Computed values

At the DFT-PBEsol level, Ti2ZrHfO8 [Imm2] shows a mh* (harmonic average over directions) of 2.311 m_0.
At the DFT-PBE level, H-LaBO3 (-1% [001] uniaxial strain) shows a mh* (harmonic average over directions) of 1.428 m_0, a total energy per atom referenced to zero strain of 0.386 meV/atom and a uniaxial stress σ (positive in tension) of -0.729 GPa.
According to DFT-PBE, Zn3HgMgS5 [R3m] has a mh* (harmonic average over directions) of 0.478 m_0.
At the AM05 level, KLiBr2 [P4/mmm] shows a mh* (harmonic average over directions) of 2.507 m_0.